Computed values

PBE predicts that Co1 Ir2 Ru3 (C2/m) (biaxially strained by +1% in the (100) plane) has a magnetic moment of 0.12 μ_B/atom.
PBE gives Li2MnFeO4 (I-4m2) (-2% uniaxial strain along [110]) (remark: doubtful) a magnetic moment of 0.99 μ_B/atom.
AM05 gives H6 Li1 Sr1 Ti1 (F-43m) (uniaxial strain ε = -3% along [111]) a magnetic moment of 0.11 μ_B/atom.
LDA gives Al1 Co4 Fe2 In1 (R-3m) a magnetic moment of 1.24 μ_B/atom.
PBE predicts that Al1 C2 Cr4 Pb1 (P-6m2) has a magnetic moment of 0.31 μ_B/atom.
r2SCAN gives O6 Pb2 Ru1 Ti1 (P4/mmm) (remark: doubtful) a magnetic moment of 0.20 μ_B/atom.
r²SCAN+rVV10 gives MnFeO2 (I41/amd) a magnetic moment of 2.23 μ_B/atom.
PBE+U predicts that Ba4CrTaO8 (Cmmm) has a magnetic moment of 0.00 μ_B/atom.